Co<sub>7</sub>Hf<sub>4</sub>Ge<sub>6</sub> in Im-3m, (110) facet / DFT (r2SCAN) / r2SCAN-calculated energy of nondissociative adsorption of NH<sub>3</sub> -1.24 eV